First-principles data

Formula & Space group & Case & Theory & Calculated band gap [eV] \\
\hline
V4InSiC2 & P-6m2 & - & HSE03 & 0.00 \\
PdS$_4$Sn & No. 12 & - & HSE06+D3(BJ) & 1.00 \\
Co$_2$FePb & No. 225 & lattice fixed to that of FeCo$_2$Ge & DFT-LDA & 0.00 \\
BrClSr & No. 166 & (11$\bar{2}$0)-plane biaxial strain: +1%, cell clamped out of plane & HSE06 hybrid DFT & 5.80 \\